{"formula": "In32P31N", "sg": "P-43m, No. 215", "xc": "r²SCAN+rVV10", "magnetization M [μ_B/atom]": 0.00}
{"formula": "Sr5Al6O14", "sg": "Cmc21", "xc": "HSE06", "magnetization M [μ_B/atom]": 0.00}
{"formula": "Zn15PdO16", "sg": "P1, No. 1", "xc": "r2SCAN", "remark": "the magnetic order is undecided", "magnetization M [μ_B/atom]": 0.06}
{"formula": "Cr2ZrO8", "sg": "P-3m1, No. 164", "xc": "r2SCAN", "magnetization M [μ_B/atom]": 0.00}
{"formula": "Zr2Ni2GaSb", "sg": "I-42d, No. 122", "xc": "r²SCAN+rVV10", "magnetization M [μ_B/atom]": 0.00}
{"formula": "Mg6SeS5", "sg": "C2/m", "xc": "r2SCAN", "magnetization M [μ_B/atom]": 0.00}
{"formula": "Fe2Co3Ga", "sg": "P-3m1, No. 164", "xc": "PBEsol", "magnetization M [μ_B/atom]": 1.60}
{"formula": "InAsS3", "sg": "Cmc21, No. 36", "xc": "optB86b-vdW", "magnetization M [μ_B/atom]": 0.00}
{"formula": "TiMoAl6", "sg": "P4/mmm, No. 123", "xc": "PBEsol", "magnetization M [μ_B/atom]": 0.00}
{"formula": "GST-124", "sg": "R3m, No. 160", "xc": "r²SCAN+rVV10", "magnetization M [μ_B/atom]": 0.00}
{"formula": "UCoGa5", "sg": "P4/mmm, No. 123", "xc": "r2SCAN", "magnetization M [μ_B/atom]": 0.00}
{"formula": "ZnInGaO4", "sg": "C2/m", "xc": "r2SCAN", "magnetization M [μ_B/atom]": 0.00}
{"formula": "Cu20TaO12(AsO4)7", "sg": "P1", "xc": "r²SCAN+U", "magnetization M [μ_B/atom]": 0.00}
{"formula": "Na6ScTa3Si6O24", "sg": "P1, No. 1", "xc": "r²SCAN+rVV10", "magnetization M [μ_B/atom]": 0.00}
{"formula": "SrHfSb2", "sg": "R-3m, No. 166", "xc": "r2SCAN", "magnetization M [μ_B/atom]": 0.00}
{"formula": "Cu8Ti15NbO40", "sg": "P1", "xc": "HSE06", "magnetization M [μ_B/atom]": 0.05}